{"compound": "ScZrIn", "system": "(100)-oriented slab, about 8 Å thick, with Pb for the outermost In", "method": "HISS+SOC", "calculated Eg [eV]": 0.0}
{"compound": "CrIr2Zn(1 1 0)", "space_group": "P4/mmm, #123", "system": "5.8 Å film", "method": "vdW-DF-cx", "remark": "doubtful", "electronic density of states near the Fermi level (within about 0.2 eV) [states/eV per atom]": 0.961, "spin polarisation of the electronic states near the Fermi level [%]": 21.31, "largest local spin magnetic moment μ_spin [μ_B]": 1.731}
{"compound": "NaAgTa2N4", "space_group": "I-4, #82", "method": "PBEsol", "directionally averaged hole effective mass (harmonic mean) [m0]": 1.098, "isotropic shear modulus μ (Hill approximation) [GPa]": 35.18, "E_VRH [GPa]": 94.26, "maximum zone-centre phonon frequency ω_max of the modelled cell [cm-1]": 944.6, "ΔH_mix relative to NaTaN2 (I-42d) and AgTaN2 (I-42d) [meV atom⁻¹]": 2.415, "VRH Poisson's ratio": 0.340}
{"compound": "RbLiCl2", "space_group": "Cmcm", "method": "HSE06", "calculated Eg [eV]": 6.5}
{"compound": "Co3AgCu2", "space_group": "P3m1, #156", "method": "EAM (force field)", "bulk modulus B [GPa]": 140}
{"compound": "PtPd5GeSi2", "space_group": "Amm2, #38", "system": "Zn(Pd) (site 3 of 3), 1 in 20", "method": "HSE06", "electronic density of states near the Fermi level (within about 0.4 eV) [states/eV per atom]": 0.136}
{"compound": "ScGeTaO6", "space_group": "P4_2nm, #102", "system": "Hf(Sc), 1 in 4", "method": "r2SCAN+D3(BJ)", "substitutional energy [eV]": 1.0}
{"compound": "Y2ZnSi", "space_group": "C2/m, #12", "method": "PET-OMat-S (machine-learned potential)", "cell volume per atom [Å³ per atom]": 22}
{"compound": "ordered Sn0.25Si0.25Ge0.5", "space_group": "Cm, #8", "system": "Sn(Si)⁰ (site 2 of 4), 32-atom cell", "method": "HSE06", "avg. 1NN radial relaxation around the defect (+ outward, − inward) [Å]": 0.156, "largest displacement magnitude among host-lattice atoms [Å]": 0.215}
{"compound": "chalcopyrite CdGeAs2", "system": "Cu(Cd), 12.5% Cu", "method": "N12", "calculated HOMO-LUMO energy gap ΔEHL [eV]": 0.000}
{"compound": "CdHg4SSe4", "space_group": "Imm2, #44", "method": "SevenNet-l3i5 (machine-learned potential)", "cell volume per atom [Å³ per atom]": 30}
{"compound": "Cs2MnSnTe4", "space_group": "P-1", "method": "mBEEF", "calculated max. energy gap near EF [eV]": 1.161, "calculated HOMO-LUMO energy gap ΔEHL [eV]": 1.161}
{"compound": "Ir5Rh4", "space_group": "Immm, #71", "method": "SevenNet-l3i5 (machine-learned potential)", "enthalpy of formation [eV per atom]": 0.0}
{"compound": "BaY2O4", "space_group": "Cmcm, #63", "system": "Cl(O) (next to 2 Y), 1 in 16", "method": "r2SCAN", "remark": "doubtful", "substitutional energy [eV]": 3.3}
{"compound": "Sr3InRhO6", "space_group": "R-3c", "system": "Ru substituting for Rh, 1 in 4", "method": "r2SCAN+rVV10", "remark": "doubtful: the cell isn't fully relaxed", "calculated max. energy gap near EF [eV]": 0.886, "calculated HOMO-LUMO energy gap ΔEHL [eV]": 0.424}
{"compound": "Y8P4Te3Se", "space_group": "Imm2", "method": "r2SCAN", "electronic density of states near the Fermi level (within about 0.4 eV) [states/eV per atom]": 0.374, "ΔH_mix relative to Y2PTe (P63/mmc) and Y2PSe (P63/mmc) [meV atom⁻¹]": 6.711}
{"compound": "Hf3Ti2W3C4", "space_group": "P3m1, #156", "method": "PBEsol", "electronic density of states near the Fermi level (within about 0.4 eV) [states/eV per atom]": 0.776}
{"compound": "Ru2CoAgAl4", "space_group": "R-3m, #166", "system": "Ru(Ag)⁰, 32-atom cell", "method": "HSE06", "electronic density of states near the Fermi level (within about 0.4 eV) [states/eV per atom]": 0.169}
{"compound": "VCr2(0 1 0)", "space_group": "Cmcm, #63", "system": "6.1 Å film", "method": "r2SCAN", "electronic density of states near the Fermi level (within about 0.2 eV) [states/eV per atom]": 1.012}
{"compound": "Cd2CuP2O8", "space_group": "P-1", "system": "(001) surface, 6.5 Å film", "method": "PBEsol", "ionization potential (IP) [eV]": 6.5}
{"compound": "CaTiGe2O7", "space_group": "C2", "system": "N substituting for O (site 2 of 4), 1 in 21", "method": "SevenNet-l3i5 (machine-learned potential)", "substitutional energy [eV]": 4.7}
{"compound": "SiS2", "space_group": "C2, #5", "system": "Al(Si) (site 1 of 2), 1 in 16", "method": "r2SCAN", "a-axis lattice constant [Å]": 18.81, "b-axis lattice constant [Å]": 5.179, "unit cell dimension c [Å]": 5.587, "⟨dNN⟩ (dopant site, 4-fold coordination) [Å]": 2.266, "change in cell volume per atom [%]": 0.381}
{"compound": "Cu4Ag4Al", "space_group": "Cm, #8", "method": "r2SCAN", "electronic density of states near the Fermi level (within about 0.4 eV) [states/eV per atom]": 0.295}
{"compound": "Mg2Cu3P(10-10)", "space_group": "P6_3/mmc, #194", "system": "8.6 Å film", "method": "HISS", "remark": "doubtful: the k-mesh, or the interpolation on it, may be too coarse", "work function [eV]": 3.8}